Calculated properties

formula, symmetry, system, theory, result
Ni3Ge2, "R-3m, rhombohedral", -, DFT-r2SCAN, maximum ρλ over the transport axes 20.4 ×10⁻¹⁶ Ω m²
Sc3Ru3Ge2B, "P-62m, hexagonal", 99Ru Mössbauer parameters, DFT-r2SCAN, Ru IS vs. Ru metal -0.30 mm/s; e²qQ for Ru 0.38 mm/s; principal EFG component Vzz at the Ru site 4.89 ×10²¹ V/m²; electric field gradient asymmetry η at the ruthenium nucleus 0.75